Calculated properties

Task: estimate the G₀W₀@r2SCAN result for orthorhombic Ag2Te3 (space group No. 43).
Answer: lifetime of electrons at 2 eV by G0W0 6.3 fs, inelastic mean free path of electrons at 2 eV by G0W0 4.0 nm, inelastic mean free path of electrons at 5 eV by G0W0 1.64 nm, lifetime of holes at 2 eV by G0W0 4.0 fs and inelastic mean free path of holes at 2 eV by G0W0 1.9 nm

Q: What does G₀W₀@r2SCAN give for orthorhombic Sc5Sb4Te (space group No. 71)?
A: The lifetime of electrons at 2 eV by G0W0 is 3.6 fs, the inelastic mean free path of electrons at 2 eV by G0W0 is 0.6 nm, the inelastic mean free path of electrons at 5 eV by G0W0 is 0.8 nm, the lifetime of holes at 2 eV by G0W0 is 16.1 fs and the inelastic mean free path of holes at 2 eV by G0W0 is 4.8 nm.

Task: estimate the G₀W₀@r2SCAN result for hexagonal Ta5N6 (space group No. 193).
Answer: lifetime of electrons at 2 eV by G0W0 3.9 fs, inelastic mean free path of electrons at 2 eV by G0W0 1.0 nm, inelastic mean free path of electrons at 5 eV by G0W0 0.6 nm, lifetime of holes at 2 eV by G0W0 9.3 fs and inelastic mean free path of holes at 2 eV by G0W0 3.6 nm

Task: estimate the G₀W₀@r2SCAN result for orthorhombic Ti5P3 (space group No. 62).
Answer: lifetime of electrons at 2 eV by G0W0 4.2 fs, inelastic mean free path of electrons at 2 eV by G0W0 0.5 nm, inelastic mean free path of electrons at 5 eV by G0W0 0.2 nm, lifetime of holes at 2 eV by G0W0 3.7 fs and inelastic mean free path of holes at 2 eV by G0W0 0.5 nm

Q: What does G₀W₀@r2SCAN give for Ti2InN (space group P63/mmc)?
A: The lifetime of electrons at 2 eV by G0W0 is 3.8 fs, the inelastic mean free path of electrons at 2 eV by G0W0 is 0.8 nm, the inelastic mean free path of electrons at 5 eV by G0W0 is 0.6 nm, the lifetime of holes at 2 eV by G0W0 is 6.3 fs and the inelastic mean free path of holes at 2 eV by G0W0 is 2.1 nm.

Q: What does G₀W₀@r2SCAN give for L12 niobium trialuminide?
A: The lifetime of electrons at 2 eV by G0W0 is 6.0 fs, the inelastic mean free path of electrons at 2 eV by G0W0 is 4.6 nm, the inelastic mean free path of electrons at 5 eV by G0W0 is 1.5 nm, the lifetime of holes at 2 eV by G0W0 is 6.5 fs and the inelastic mean free path of holes at 2 eV by G0W0 is 4.0 nm.

Q: What does G₀W₀@r2SCAN give for trigonal Au2Cd3 (space group No. 164)?
A: The lifetime of electrons at 2 eV by G0W0 is 16.1 fs, the inelastic mean free path of electrons at 2 eV by G0W0 is 17.7 nm, the inelastic mean free path of electrons at 5 eV by G0W0 is 4.06 nm, the lifetime of holes at 2 eV by G0W0 is 9.4 fs and the inelastic mean free path of holes at 2 eV by G0W0 is 9.9 nm.

Q: What does G₀W₀@r2SCAN give for SrGa3Ge (space group I4mm)?
A: The lifetime of electrons at 2 eV by G0W0 is 12.1 fs, the inelastic mean free path of electrons at 2 eV by G0W0 is 9.4 nm, the inelastic mean free path of electrons at 5 eV by G0W0 is 1.7 nm, the lifetime of holes at 2 eV by G0W0 is 12.0 fs and the inelastic mean free path of holes at 2 eV by G0W0 is 8.1 nm.

Q: What does G₀W₀@r2SCAN give for orthorhombic LiTa2Se4 (space group No. 58) (start: r²SCAN)?
A: The lifetime of electrons at 2 eV by G0W0 is 10.7 fs, the inelastic mean free path of electrons at 2 eV by G0W0 is 3.1 nm, the lifetime of holes at 2 eV by G0W0 is 5.8 fs, the inelastic mean free path of holes at 2 eV by G0W0 is 1.8 nm and the inelastic mean free path of electrons at 5 eV by G0W0 is 0.8 nm.

Q: What does G₀W₀@r2SCAN give for orthorhombic ZrNiIr (space group No. 74) (start: r²SCAN)?
A: The lifetime of electrons at 2 eV by G0W0 is 4.5 fs, the inelastic mean free path of electrons at 2 eV by G0W0 is 1.8 nm, the lifetime of holes at 2 eV by G0W0 is 3.2 fs, the inelastic mean free path of holes at 2 eV by G0W0 is 0.9 nm and the inelastic mean free path of electrons at 5 eV by G0W0 is 0.7 nm.

Task: estimate the G₀W₀@r2SCAN result for orthorhombic Sc4PtTe (space group No. 62).
Answer: lifetime of electrons at 2 eV by G0W0 3.24 fs, inelastic mean free path of electrons at 2 eV by G0W0 0.4 nm, inelastic mean free path of electrons at 5 eV by G0W0 0.2 nm, lifetime of holes at 2 eV by G0W0 2.3 fs and inelastic mean free path of holes at 2 eV by G0W0 0.8 nm

Q: What does G₀W₀@r2SCAN give for V5Ga2C3 (space group R-3m)?
A: The lifetime of electrons at 2 eV by G0W0 is 3.2 fs, the inelastic mean free path of electrons at 2 eV by G0W0 is 0.59 nm, the inelastic mean free path of electrons at 5 eV by G0W0 is 0.5 nm, the lifetime of holes at 2 eV by G0W0 is 6.5 fs and the inelastic mean free path of holes at 2 eV by G0W0 is 1.7 nm.